Calculated properties

Formula; System; Method; Remark; Length of the shortest adsorbate-to-surface O-Ti bond [Å]; Largest Δr(Si–O) upon adsorption [Å]; Largest Δr(C–O) upon adsorption [Å]; Largest Δr(Si–C) upon adsorption [Å]
SiMe3(OEt) adsorbed on TiN(111), with a full layer of O in the places of the next N; 1.08 intact molecules per nm²; r²SCAN+rVV10; "an idealized termination; a bond of the surface opens"; 2.00; 0.085; 0.057; -0.019